Calculated properties

Within HSE06, OsGa (Pm-3m) is found to have a calculated band gap of 0.0 eV.